Simulation summary

Crystal  Symmetry  Method  Formation energy [eV per atom]
AcPt2Sn2  I4/mmm  DFT (r2SCAN)  -0.9
TlSrCl3  Pnma  r²SCAN+rVV10  -2.2
ZrMo3  Pm-3n  DFT (r2SCAN)  0.3
Ca2LaPt  No. 62  DFT (PBE)  -0.6
KIr2Si2  I4/mmm  DFT (r2SCAN)  -0.6
PrAg2Ge2  No. 139  DFT (r2SCAN)  -0.5
LiNiF4  No. 12  r²SCAN+U  -2.3
Ba2Be4Al2O9  No. 190  DFT (r2SCAN)  -3.0